4H-SiC (P63mc), S on C's site, 4H polytype, charge +1, spin 1/2, on the hexagonal site of C, about Cs symmetry, nucleus: Si with 3 C at 1.84 Å and 1 S at 2.31 Å, with the most spin; PBEsol on HSE06 geometries (remark: the isotropic part lacks core polarization); isotropic hyperfine constant a(²⁹Si) -38.5 MHz; anisotropic ²⁹Si hyperfine constant b (A∥ = a + 2b) -23.6 MHz
diamond cubic elemental silicon (Fd-3m, #227), chromium at an interstitial site paired with a substitutional gallium impurity, charge +1, spin 2, about Cs symmetry, nucleus: Si with 3 Si at 2.34 to 2.39 Å, 1 Ga at 2.45 Å and 1 Cr at 2.76 Å, 2.76 Å from the atom with the most spin; r²SCAN on HSE06 geometries (remark: the isotropic part lacks core polarization); isotropic hyperfine constant a(²⁹Si) -2.97 MHz; anisotropic ²⁹Si hyperfine constant b (A∥ = a + 2b) -2.45 MHz